Calculated properties

- FeCo2Ni2Pt (Cm), 2 + 2 superlattice: PBEsol largest spin moment on one atom 2.737 μB